Computed values

Q: What does r2SCAN+rVV10 give for ZnSn3Sb4 (R3m)?
A: The wavelength (dip in reflectance) is 670 nm and the reflectance (dip in reflectance) is 38 %.

Q: What does r2SCAN meta-GGA give for Ti4GaAl5 (P4/m)?
A: The interband ε2 (3 eV) is 14 and the interband ε2 (5 eV) is 11.